Compound & Space group & System & Theory & Remark & Directional harmonic mean hole mass ⟨1/mh*⟩⁻¹ [m0] \\
\hline
orthorhombic HfZrTi₂O₈ & C222 & ε_[010] = +1.5%, uniaxial & mBJ & doubtful & 3.572 \\
ZnCdCo4O8 & F-43m & - & DFT (PBE) & doubtful & 4.133 \\